Simulation summary

hexagonal AcPdP (space group P-6m2, hexagonal)
functional: r2SCAN meta-GGA
Fermi-level DOS including spin-orbit effects: 0.23 per eV per atom